We ran DFT-r2SCAN on MgAs2 (space group I4122) (temperature: 300, grain: 1) and found that its maximum directional lattice thermal conductivity at 300 K from the Boltzmann transport equation with r2SCAN is 9.17 W/(m K), its isotopically pure average lattice thermal conductivity at 300 K (r2SCAN, BTE) is 7.29 W/(m K), its τ_4ph⁻¹/τ_tot⁻¹ for heat-carrying modes (r2SCAN-BTE, T = 300 K) is 7.9 %, its Λ50 at 300 K (phonon BTE, r2SCAN) is 68.3 nm, its lattice thermal conductivity along the a axis at 300 K from the Boltzmann transport equation with r2SCAN is 6.25 W/(m K) and its b-axis κl at T = 300 K obtained by solving the BTE with the r²SCAN functional is 6.25 W/(m K).
We ran DFT-r2SCAN on chalcopyrite CuAlTe2 and found that its maximum directional lattice thermal conductivity at 300 K from the Boltzmann transport equation with r2SCAN is 9.92 W/(m K).
When Cu2GaAlS4 (space group I-4) is calculated with DFT-r2SCAN, the maximum directional lattice thermal conductivity at 300 K from the Boltzmann transport equation with r2SCAN is 8.31 W/(m K) and the r2SCAN gain in phonon thermal conductivity at 300 K with all elements monoisotopic is 0.39 %.
When Na2CdTeS (space group P3m1) is calculated with DFT-r2SCAN, the maximum directional lattice thermal conductivity at 300 K from the Boltzmann transport equation with r2SCAN is 1.17 W/(m K).
We ran DFT-r2SCAN on orthorhombic AgInS2 and found that its maximum directional lattice thermal conductivity at 300 K from the Boltzmann transport equation with r2SCAN is 1.02 W/(m K).
When Hf2N2S (space group Immm) is calculated with DFT-r2SCAN, the maximum directional lattice thermal conductivity at 300 K from the Boltzmann transport equation with r2SCAN is 20.14 W/(m K).
When La2MgTiO6 (space group P21/c) is calculated with DFT-r2SCAN, the maximum directional lattice thermal conductivity at 300 K from the Boltzmann transport equation with r2SCAN is 4.85 W/(m K).
We ran DFT-r2SCAN on K2AgP (space group Cmcm) and found that its maximum directional lattice thermal conductivity at 300 K from the Boltzmann transport equation with r2SCAN is 2.04 W/(m K).
We ran DFT-r2SCAN on PbZrO4 (space group P2/c) (temperature: 300) and found that its maximum directional lattice thermal conductivity at 300 K from the Boltzmann transport equation with r2SCAN is 10.59 W/(m K), its isotopically pure average lattice thermal conductivity at 300 K (r2SCAN, BTE) is 9.04 W/(m K), its τ_4ph⁻¹/τ_tot⁻¹ for heat-carrying modes (r2SCAN-BTE, T = 300 K) is 3.6 %, its Λ50 at 300 K (phonon BTE, r2SCAN) is 46.1 nm, its lattice thermal conductivity along the a axis at 300 K from the Boltzmann transport equation with r2SCAN is 9.84 W/(m K) and its b-axis κl at T = 300 K obtained by solving the BTE with the r²SCAN functional is 6.89 W/(m K).
We ran DFT-r2SCAN on Cu2ZnGeTeS3 (space group P1) (temperature: 300) and found that its maximum directional lattice thermal conductivity at 300 K from the Boltzmann transport equation with r2SCAN is 6.53 W/(m K), its isotopically pure average lattice thermal conductivity at 300 K (r2SCAN, BTE) is 6.22 W/(m K), its τ_4ph⁻¹/τ_tot⁻¹ for heat-carrying modes (r2SCAN-BTE, T = 300 K) is 11.9 %, its Λ50 at 300 K (phonon BTE, r2SCAN) is 131.7 nm, its lattice thermal conductivity along the a axis at 300 K from the Boltzmann transport equation with r2SCAN is 5.99 W/(m K) and its b-axis κl at T = 300 K obtained by solving the BTE with the r²SCAN functional is 6.22 W/(m K).
When NbI2Br2 (space group Immm) is calculated with r²SCAN+rVV10, the maximum directional lattice thermal conductivity at 300 K from the Boltzmann transport equation with r2SCAN is 2.62 W/(m K).
We ran DFT-r2SCAN on BaTe3 (space group P-421m) and found that its maximum directional lattice thermal conductivity at 300 K from the Boltzmann transport equation with r2SCAN is 0.69 W/(m K) and its r2SCAN gain in phonon thermal conductivity at 300 K with all elements monoisotopic is 0.5 %.
When InAlSb2 (space group P-4m2) is calculated with DFT-r2SCAN, the maximum directional lattice thermal conductivity at 300 K from the Boltzmann transport equation with r2SCAN is 18.45 W/(m K) and the r2SCAN gain in phonon thermal conductivity at 300 K with all elements monoisotopic is 0.82 %.
When orthorhombic CaHfO3 (space group Pnma) is calculated with DFT-r2SCAN, the maximum directional lattice thermal conductivity at 300 K from the Boltzmann transport equation with r2SCAN is 5.24 W/(m K) and the r2SCAN gain in phonon thermal conductivity at 300 K with all elements monoisotopic is 0.7 %.
When Sr4Se3S (space group R-3m) is calculated with r²SCAN+rVV10, the maximum directional lattice thermal conductivity at 300 K from the Boltzmann transport equation with r2SCAN is 9.08 W/(m K).
When Mg4Te3Se (space group P-4m2) is calculated with r²SCAN+rVV10, the maximum directional lattice thermal conductivity at 300 K from the Boltzmann transport equation with r2SCAN is 10.69 W/(m K).